With r²SCAN+rVV10, we obtain for the reaction Hf(NMe2)4 → HfC8H24N4(H)* (in which the surface's O-H bond parts, with what it took from the surface in brackets; Hf(NMe2)4 = tetrakis(dimethylamido)hafnium) at a full inhibitor layer of pinacolborane (bound by HBpin + H* → BC6H12O2* + H2; 3.3 per nm²), less one molecule per cell, on amorphous HfO2 with 6.7 OH per nm² (1.19 nm² cell) (remark: one patch of a glass that a learned potential made) a reacting N–H bond distance at the saddle point of 1.35 Å and a reacting O–H bond distance at the saddle point of 1.20 Å.